Calculations on a dilute Pt solute in Ti2GeSi3 (Pmmn) with DFT-PBEsol yield a heat of solution of Pt on Si's site of -1.26 eV, a heat of solution of Pt on Si's site at saturation of 0.27 eV and a change of volume by one atom of Pt on Si's site of 1.8 Å³.